First-principles data

With transition-state theory on optB88-vdW//r2SCAN+rVV10, we obtain for the reaction [C2H3O2]* + Ru(chd)(CO)3 → [C2H3O2]Ru(chd)(CO)2* + CO (Ru(chd)(CO)3 = tricarbonyl(1,3-cyclohexadiene)ruthenium) at a full inhibitor layer of acetic acid (bound by AcOH → C2H3O2* + ½ H2; 7.6 per nm²) on bare Ru(0001) (1.57 nm² cell, gas at 10 Pa) (remark: not checked against measurements; an unconfirmed saddle; with estimated vibrations) a log10 of the net rate per site in s⁻¹, ignoring competing reactions (150 °C) of -24.0, a log10 of the net rate per site in s⁻¹, ignoring competing reactions (250 °C) of -20.2 and a log10 of the net rate per site in s⁻¹, ignoring competing reactions (350 °C) of -17.6.

With transition-state theory on HSE06-D3(BJ)//r2SCAN+rVV10, we obtain for the reaction [C5H13O2Si]* + Ru(EtCp)2 → EtCp* + [C5H13O2Si]Ru(EtCp)* (Ru(EtCp)2 = bis(ethylcyclopentadienyl)ruthenium) at a full inhibitor layer of trimethoxy(propyl)silane (bound by Si(nPr)(OMe)3 + H* → SiC5H13O2* + CH4O; 2.5 per nm²) on OH-terminated amorphous HfO2 (6.7 OH nm⁻²) (supercell area 1.19 nm², p_gas = 10 Pa) (remark: not checked against measurements; from a constrained structure, not a true saddle; one patch of a glass that a learned potential made; the final products' energy is unknown; with estimated vibrations) a log10 of the net rate per site in s⁻¹, ignoring competing reactions (150 °C) of -53.1, a log10 of the net rate per site in s⁻¹, ignoring competing reactions (250 °C) of -43.3 and a log10 of the net rate per site in s⁻¹, ignoring competing reactions (350 °C) of -36.7.

Calculations on the reaction [C8H17O3P]H* + HfCp(NMe2)3 → [C8H17O3P]Hf(C5H5)(NMe2)2* + HNMe2 (HfCp(NMe2)3 = (cyclopentadienyl)tris(dimethylamido)hafnium) at a full inhibitor layer of octylphosphonic acid (bound by OctPO3H2 → PC8H18O3* + ½ H2; 5.4 per nm²), less one molecule per cell, on W(110) (clean surface) (supercell area 1.48 nm², p_gas = 10 Pa) with transition-state theory on r2SCAN+rVV10 (remark: not checked against measurements; from a constrained structure, not a true saddle; the final products' energy is unknown; the reference layer relaxed to a lower form; with estimated vibrations) yield a log10 of the net rate per site in s⁻¹, ignoring competing reactions (150 °C) of -86.2, a log10 of the net rate per site in s⁻¹, ignoring competing reactions (250 °C) of -71.1 and a log10 of the net rate per site in s⁻¹, ignoring competing reactions (350 °C) of -60.8.

Calculations on the reaction Mo(CO)6 → Mo(CO)5* + CO at a full inhibitor layer of trichloro(propyl)silane (bound by Si(nPr)Cl3 + H* → SiC3H7Cl2* + HCl; 2.7 per nm²) on OH-terminated amorphous Al2O3 (7.2 OH nm⁻²) (supercell area 1.11 nm², p_gas = 10 Pa) with transition-state theory on rev-vdW-DF2//r2SCAN+rVV10 (remark: not checked against measurements; a higher saddle may lie on the way; one patch of a glass that a learned potential made; the slab has a lower form; with estimated vibrations) yield a log10 of the net rate per site in s⁻¹, ignoring competing reactions (150 °C) of -36.6, a log10 of the net rate per site in s⁻¹, ignoring competing reactions (250 °C) of -29.6 and a log10 of the net rate per site in s⁻¹, ignoring competing reactions (350 °C) of -24.9.

Calculations on the reaction [C4H8O]* + Mo(CO)6 → [C4H8O]Mo(CO)5* + CO at a full inhibitor layer of butanal (bound by butanal → C4H8O*; 0.9 per nm²) on NH2/NH-terminated amorphous Si3N4 (4.3 NH2/nm², 4.3 NH/nm²) (supercell area 1.16 nm², p_gas = 10 Pa) with transition-state theory on rev-vdW-DF2//r2SCAN+rVV10 (remark: not checked against measurements; a higher saddle may lie on the way; from a constrained structure, not a true saddle; its edge-sharing tetrahedra may be unusually reactive; one patch of a glass that a learned potential made; the separated products may be too high; the slab has a lower form; with estimated vibrations) yield a log10 of the net rate per site in s⁻¹, ignoring competing reactions (150 °C) of -24.7, a log10 of the net rate per site in s⁻¹, ignoring competing reactions (250 °C) of -20.0 and a log10 of the net rate per site in s⁻¹, ignoring competing reactions (350 °C) of -16.8.

Calculations on the reaction TiCl4 → TiCl3* + Cl* at a full inhibitor layer of acetic acid (bound by AcOH → C2H3O2* + ½ H2; 5.6 per nm²), less one molecule per cell, on pristine (100) surface of TiN (supercell area 1.78 nm², p_gas = 10 Pa) with transition-state theory on optB88-vdW//r2SCAN+rVV10 (remark: not checked against measurements; from a constrained structure, not a true saddle; the product can fall back, so it assumes a further step that takes 1 s; with estimated vibrations) yield a log10 of the net rate per site in s⁻¹, ignoring competing reactions (150 °C) of -4.6, a log10 of the net rate per site in s⁻¹, ignoring competing reactions (250 °C) of -3.6 and a log10 of the net rate per site in s⁻¹, ignoring competing reactions (350 °C) of -3.6.

With transition-state theory on r2SCAN+rVV10, we obtain for the reaction O-H* + SiH3(NiPr2) → O-SiH3* + HNiPr2 (SiH3(NiPr2) = (diisopropylamino)silane) on methylated amorphous SiO2 with 2.8 Si-CH3/nm² and 1.4 OH/nm² (model of SiOCH) (supercell area 1.45 nm², p_gas = 10 Pa) (remark: this method missed its lab check on sticking probabilities; one patch of a glass that a learned potential made; the slab may have a lower form) a log10 of the net rate per site in s⁻¹, ignoring competing reactions (150 °C) of 0.9, a log10 of the net rate per site in s⁻¹, ignoring competing reactions (250 °C) of 0.2, a log10 of the net rate per site in s⁻¹, ignoring competing reactions (350 °C) of -0.3 and a log10 of the net rate per site in s⁻¹, ignoring competing reactions (450 °C) of -0.6.

With transition-state theory on optB88-vdW//r2SCAN+rVV10, we obtain for the reaction MoCl5 → MoCl4* + Cl* at a full inhibitor layer of 3-hexyne (bound by hexyne → C6H9* + ½ H2; 3.4 per nm²) on Co(0001) (clean surface) (supercell area 1.47 nm², p_gas = 10 Pa) (remark: not checked against measurements; a product has no bond to the surface, and might desorb; each molecule is taken to wait as the bound ion; from a constrained structure, not a true saddle; the adsorbed precursor is ionized, so this holds only at about one per cell; the product can fall back, so it assumes a further step that takes 1 s; with estimated vibrations) a log10 of the net rate per site in s⁻¹, ignoring competing reactions (250 °C) of -0.9, a log10 of the net rate per site in s⁻¹, ignoring competing reactions (400 °C) of -2.6 and a log10 of the net rate per site in s⁻¹, ignoring competing reactions (550 °C) of -4.7.

With transition-state theory on r2SCAN+rVV10, we obtain for the reaction Ru(tmm)(CO)3 → Ru(tmm)(CO)2* + CO (Ru(tmm)(CO)3 = tricarbonyl(trimethylenemethane)ruthenium) at a full inhibitor layer of butylphosphonic acid (bound by BuPO3H2 + OH* → PC4H10O3* + H2O; 3.4 per nm²), less one molecule per cell, on amorphous TiO2 with 4.1 OH per nm² (1.46 nm² cell, gas at 10 Pa) (remark: not checked against measurements; a lower path may exist; no saddle was found; one patch of a glass that a learned potential made; the products lie above the transition state; the reference layer relaxed to a lower form; with estimated vibrations) a log10 of the net rate per site in s⁻¹, ignoring competing reactions (150 °C) of -24.6, a log10 of the net rate per site in s⁻¹, ignoring competing reactions (250 °C) of -20.0 and a log10 of the net rate per site in s⁻¹, ignoring competing reactions (350 °C) of -16.8.

With transition-state theory on r2SCAN+rVV10, we obtain for the reaction InMe3 → InMe2* + Me* (InMe3 = trimethylindium) at a full inhibitor layer of (dimethylamino)trimethylsilane (bound by SiMe3(NMe2) → SiC5H14N* + ½ H2; 2.0 per nm²), less one molecule per cell, on Mo(110) (clean surface) (supercell area 1.54 nm², p_gas = 10 Pa) (remark: not checked against measurements; an upper limit; other bonds change too; with estimated vibrations) a log10 of the net rate per site in s⁻¹, ignoring competing reactions (150 °C) of 4.3, a log10 of the net rate per site in s⁻¹, ignoring competing reactions (250 °C) of 4.3 and a log10 of the net rate per site in s⁻¹, ignoring competing reactions (350 °C) of 4.2.

With transition-state theory on rev-vdW-DF2//r2SCAN+rVV10, we obtain for the reaction Hf(OiPr)4 → Hf(OiPr)3* + OiPr* (Hf(OiPr)4 = tetraisopropoxohafnium) on bare Cu(111) (1.48 nm² cell, gas at 10 Pa) (remark: this method missed its lab check on sticking probabilities; the product can fall back, so it assumes a further step that takes 1 s) a log10 of the net rate per site in s⁻¹, ignoring competing reactions (150 °C) of -3.4, a log10 of the net rate per site in s⁻¹, ignoring competing reactions (250 °C) of -5.2, a log10 of the net rate per site in s⁻¹, ignoring competing reactions (350 °C) of -6.9 and a log10 of the net rate per site in s⁻¹, ignoring competing reactions (450 °C) of -8.0.

With transition-state theory on optB88-vdW//r2SCAN+rVV10, we obtain for the reaction O-H* + HfCpCl3 → O-HfCl3* + CpH (HfCpCl3 = trichloro(cyclopentadienyl)hafnium) on hydroxylated m-ZrO2(-111) with 4.5 bridging OH/nm² (supercell area 1.33 nm², p_gas = 10 Pa) (remark: r2SCAN+rVV10 missed its lab check on sticking probabilities; a higher saddle may lie on the way; includes a rearrangement of the surface) a log10 of the net rate per site in s⁻¹, ignoring competing reactions (150 °C) of 3.3, a log10 of the net rate per site in s⁻¹, ignoring competing reactions (250 °C) of 4.1, a log10 of the net rate per site in s⁻¹, ignoring competing reactions (350 °C) of 4.1 and a log10 of the net rate per site in s⁻¹, ignoring competing reactions (450 °C) of 4.0.